Computed values

Formula & Space group & Case & Functional & Remark & Result \\
\hline
HfZrSeTe3 & Cm & freestanding sheet, layer count 1 & r2SCAN+D3(BJ) & - & DOS within ~0.2 eV of E_F 0.134 states/eV per atom \\
HfNb2Ge & - & (001)-oriented film, film thickness ~8 Å, plane indexed on the ordered lattice & vdW-DF-C09 & - & DOS within ~0.2 eV of E_F 0.915 states/eV per atom \\
LaCoAs2 & P4/nmm & - & GGA-PBEsol & - & DOS within ~0.2 eV of E_F 0.618 states/eV per atom; spin polarization around the Fermi energy 24.86 %; maximum local spin moment 0.348 μB \\
TiCu3 & Pmmn & - & HSE & - & DOS within ~0.2 eV of E_F 0.524 states/eV per atom \\
ScHfZn2 & Fm-3m & - & r²SCAN & - & DOS within ~0.2 eV of E_F 0.802 states/eV per atom; mean Fermi velocity ⟨v_F⟩ 2.779 10⁵ m/s \\
ScZrIn & - & (100)-oriented film, thickness ≈ 8 Å, Pb substituted for the outermost In & HSE & doubtful & DOS within ~0.2 eV of E_F 0.737 states/eV per atom \\
WIr8 & I4/mmm & (001) surface plane, 7.7 Å slab & GGA-PBEsol & - & DOS within ~0.2 eV of E_F 1.248 states/eV per atom \\
CoPt3 & Pm-3m & (111) surface, 6.6 Å film & r²SCAN & doubtful & DOS within ~0.2 eV of E_F 0.949 states/eV per atom; spin polarization around the Fermi energy -30.94 % \\